Simulation summary

Within r²SCAN+rVV10//rev-vdW-DF2, adsorbed O atom on CN-precovered Ir(111), CN precoverage 6.8 × 10¹⁴ cm⁻² (simulation cell of 1.03 nm² in the surface plane) (remark: the same calculation in rev-vdW-DF2 missed its lab check on clean surfaces; the layer rearranges into a higher form than its reference, and a lower one may exist; the search may have missed a lower arrangement of the layer) is found to have a formation energy w.r.t. H2O(g) + H2(g) of 1.36 eV and an adsorption energy relative to that on the clean surface (positive = destabilized) of 0.94 eV.

Within r²SCAN+rVV10//rev-vdW-DF2, the PH/Rh(100) adsorption system (remark: the same calculation in rev-vdW-DF2 missed its lab check) is found to have a formation energy w.r.t. PH3(g) + H2(g) of -3.43 eV.